Calculated properties

[GGA-PBE] BN (boron nitride), Si_B in a sheet, substituted fraction x = 1/16: E_vac − E_CBM = 3.0 eV
[PBE+D3(BJ)] MoZrW2Te8 in Pm, No. 6: mean separation ⟨d⟩ between molybdenum and its 8 closest neighbors = 2.806 Å, mean separation ⟨d⟩ between zirconium and its 8 closest neighbors = 2.908 Å